DFT results

Compound	Case	Functional	Remark	Result
amorphous SiO$_{2}$ surface bearing 4.1 OH groups per nm²	reaction O-H* + MoOCl4 → O-MoOCl3* + HCl at a full inhibitor layer of (dimethylamino)trimethylsilane (bound by SiMe3(NMe2) + H* → SiC3H9* + C2H7N; 2.8 per nm²), less one molecule per cell,, 1.45 nm² slab cell, gas phase at 10 Pa	transition-state theory on r²SCAN+rVV10	not checked against measurements; one patch of a glass that a learned potential made; the slab has a lower form; with estimated vibrations	Arrhenius activation energy referenced to the adsorbed state at 400 °C 0.81 eV; base-10 logarithm of the Arrhenius A factor for reaction from the adsorbed precursor state in s⁻¹ at 400 °C 12.4; log10 of the first-order rate constant for reaction of the adsorbed species, in s⁻¹, at 400 °C 6.3; common logarithm of the rate coefficient for the reverse process (per second) at 400 °C 9.3; log10 of the reaction probability per impingement at T = 400 °C -6.6
clean Mo(110)	reaction GaMe3 → C3H8Ga* + H* (by C-H scission; GaMe3 = trimethylgallium) at a full inhibitor layer of butanethiol (bound by BuSH → C4H9S* + ½ H2; 5.9 per nm²), 1.54 nm² slab cell, gas phase at 10 Pa	transition-state theory on optB88-vdW//r²SCAN+rVV10	not checked against measurements; an unconfirmed saddle; with estimated vibrations	Arrhenius activation energy referenced to the adsorbed state at 250 °C 2.66 eV; log10 of the first-order rate constant for reaction of the adsorbed species, in s⁻¹, at 250 °C -14.8; common logarithm of the rate coefficient for the reverse process (per second) at 250 °C 4.1; log10 of the reaction probability per impingement at T = 250 °C -27.1